LiAlS2 (space group Pmc21) by G₀W₀@r2SCAN => theoretical direct–fundamental quasiparticle gap difference (G₀W₀, electron–hole interaction neglected) 0.02 eV